[MACE-MPA-0 (machine-learned potential)] BaPbCaWO6 (I-4, #82) (remark: doubtful: the cell and its end members may not have kept one structure): enthalpy of mixing ΔH_mix from the I4/m end members Ba2CaWO6 and Pb2CaWO6 = 1.441 meV per atom